DFT results

DFT (r2SCAN) predicts that hexagonal Na3Al3Ga2N6 (P-6) has a ρ of 3.649 g/cm^3, an average distance from each atom to its closest neighbor of 1.936 Å, a unit-cell edge length a of 6.805 Å, a lattice parameter c of 4.236 Å and a ⟨dNN⟩ (Al site, 4-fold coordination) of 2.052 Å.
WC gives orthorhombic Fe2PtNi5 (Cmmm) (+1% biaxial strain in the (001) plane) a density of states within about 0.2 eV of the Fermi energy of 0.733 states/eV per atom, a spin polarization P close to the Fermi level of -58.01 % and a max. atomic spin moment ms of 2.907 μB.